Simulation summary

We ran r2SCAN+rVV10 on atomic N adsorbed on Si(100)-(2×1), with one F on each dimer atom (coverage 0.85 per nm²) (remark: the gap nearly closes, so it's sensitive to the cell and method; a bond of the surface opens) and found that its deformation energy of the surface is 1.14 eV, its interaction energy between the deformed adsorbate and the deformed surface is -6.48 eV, its nonlocal dispersion contribution to the adsorption energy is -0.09 eV, its ΔZPE_ads is 0.10 eV and its maximum harmonic frequency of the adsorbate is 1166 cm-1.
When RuO4 adsorbed on a full inhibitor layer of 1,2,4-triazole (bound by triazole → C2H2N3* + ½ H2; 5.4 per nm²), less one molecule per cell, on clean Cu(111) surface (1.48 nm² of surface per supercell) is calculated with transition-state theory on optB88-vdW//r2SCAN+rVV10 (remark: not checked against measurements; the inhibitors move aside, over an unknown barrier; with estimated vibrations), the Arrhenius Ea for molecular desorption at 250 °C is 2.45 eV, the log10 of the molecular desorption rate constant in s⁻¹ at 150 °C is -12.2, the log10 of the molecular desorption rate constant in s⁻¹ at 250 °C is -6.6 and the log10 of the molecular desorption rate constant in s⁻¹ at 350 °C is -2.8.
We ran RPBE on r2SCAN geometries on an extra Al atom in amorphous Pd80Si20 (relaxed from the largest voids, mean over sites) (remark: not checked against measurements; a learned potential made the glass) and found that its solution energy referenced to bulk Al is -1.37 eV.
We ran PBEsol on rescaled r2SCAN geometries on a substrate-free layer, 0.73 nm thick, parallel to the (111) plane of W (space group Im-3m) (8 monolayers) (remark: not checked against measurements) and found that its excess energy with respect to bulk at 0 K is 1.095 eV atom⁻¹ and its (E − E_bulk)/A at 0 K (A the nominal surface area) is 4.06 J/m².
When a Ga atom (neighbours O at 1.81, 1.87, 1.97 and 2.17 Å; nearest metal Ga at 2.98 Å; 1.86 Å from the defect) at an O vacancy (charge +1; the missing O was bonded to 3 Ga; nearest metals Ga at 1.7 Å, Ga at 1.9 Å, Ga at 2.5 Å, Ga at 3.0 Å and Ga at 3.5 Å) in amorphous Ga2O3 is calculated with LAK on r2SCAN geometries (remark: not checked against measurements; a learned potential made the glass; the isotropic part lacks core polarization; this form is never the stable one in HSE06), the a_iso for ⁶⁹Ga is 602 MHz, the principal hyperfine parameter Aii(⁶⁹Ga), smallest by absolute value is 555 MHz, the ⁶⁹Ga hyperfine principal value (intermediate in magnitude) is 559 MHz and the largest-magnitude principal value of the ⁶⁹Ga hyperfine tensor is 692 MHz.
We ran RPA+rSE@PBEsol//r2SCAN+rVV10 on HfCl4 on the (101) surface of α-cristobalite SiO2 carrying 4.9 OCH3 groups per nm² (coverage 0.61 × 10¹⁴ cm⁻², molecular state) (remark: not checked against measurements; distant slab atoms move, so it may depend on the cell's size) and found that its adsorbate binding energy Eb (more negative = stronger binding) is -1.17 eV.
We ran rev-vdW-DF2 on the loss of one H atom from adsorbed CH3C(O)2CHC(CH2)O to the Ru(10-15) surface, leaving CH3C(O)2CHC(CH)O* and H* and found that its breaking C-H bond distance at the TS is 1.67 Å, its ν‡ (magnitude of the imaginary frequency, fixed slab) is 859 cm-1, its total net Bader charge of the adsorbed species in the TS geometry is -1.82 e and its ZPE correction to Ea,fwd is -0.18 eV.
We ran ωB97M-V//r2SCAN+rVV10 on the reaction aniline → NHPh* + H* (by N-H scission) on amorphous HfO2 with 6.7 F per nm² (1.19 nm² cell) (remark: r2SCAN+rVV10 missed its lab check on barriers; includes a rearrangement of the surface; one patch of a glass that a learned potential made; the slab has a lower form) and found that its energy barrier with respect to the adsorbed state is 1.36 eV.
We ran PBE0-D3(BJ)/SMD//B3LYP-D4 on the attack of H3PO4(aq) that breaks the Si–N bond of Si(NHSiH3)2F-NHSiH3 (a cluster representing silicon nitride) (associative pathway, 3 additional explicit waters, etchant concentration 1 mol/L) (remark: this method missed its lab check) and found that its relative Gibbs energy of TS3 (Si-N scission, 25 °C, separated reactants = 0) is 9.8 kJ/mol and its Gibbs free energy of the product complex relative to the separated reactants at 25 °C is -35.1 kJ/mol.
We ran transition-state theory on rev-vdW-DF2//r2SCAN+rVV10 on the reaction MoOF4 → MoOF3* + F* on Cu2O(100) with 5.6 bridging OH per nm² (a model of copper's native oxide) (1.43 nm² cell, gas at 10 Pa) (remark: this method missed its lab check on sticking probabilities; a lower path may exist; an electron probably moves on adsorption; the product can fall back, so it assumes a further step that takes 1 s; with estimated vibrations) and found that its log10 of the net turnover frequency in s⁻¹ at 150 °C, neglecting competing reactions is -10.4, its log10 of the net turnover frequency in s⁻¹ at 250 °C, neglecting competing reactions is -9.7, its log10 of the net turnover frequency in s⁻¹ at 350 °C, neglecting competing reactions is -10.2 and its log10 of the net turnover frequency in s⁻¹ at 450 °C, neglecting competing reactions is -10.6.
When the surface step SiIOC(CH3)(CHC(CH3)(O))* → acac* + SiI* on the Ni/Si-terminated NiSi(111) surface (acac: acetylacetonate) is calculated with harmonic transition-state theory on r2SCAN+rVV10//rev-vdW-DF2 (remark: the same calculation in rev-vdW-DF2 missed its lab check on barriers; the barrier may be too low, as DFT didn't follow the whole path), the log10(k1/s⁻¹), forward step, T = 200 °C is 7.4, the log10(k1/s⁻¹), forward step, T = 300 °C is 8.6, the log10(k1/s⁻¹), forward step, T = 400 °C is 9.4 and the log10 of the site-normalized backward rate constant in s⁻¹ at unit coverages, 300 °C is 1.1.
We ran r²SCAN on an O atom (bonded to 1 In and 2 Zn; 2.80 Å from the defect) at interstitial H (charge -1; as H on metal; nearest metals Zn at 1.8 Å, In at 1.9 Å, Zn at 2.7 Å, Ga at 2.7 Å and In at 2.8 Å) in InGaZnO4 (amorphous, low density, 5.24 g/cm³) (remark: such values missed their lab check; a learned potential made the glass; usually not the lowest form at this charge; includes a lasting rearrangement of the glass) and found that its nuclear quadrupole coupling constant C_Q of ¹⁷O is 4.55 MHz and its ηQ is 0.21.